| Formula | Case | Theory | Remark | Average bond length for the stretching mode [Å] |
|---|---|---|---|---|
| a-SiO2 surface at a coverage of 4.1 OH/nm² | band of the antisymmetric Si-O stretch of O bonded to two Si (one mode per cell) at the reacting site before the step O-H* + O-Si(nPr)Cl2* → (O)2Si(nPr)Cl* + HCl (earlier: Si(nPr)Cl3 binds at O-H and loses Cl as HCl), computational cell 1.5 nm² in area | rev-vdW-DF2 | one small patch, and a learned potential made the glass | 1.644 |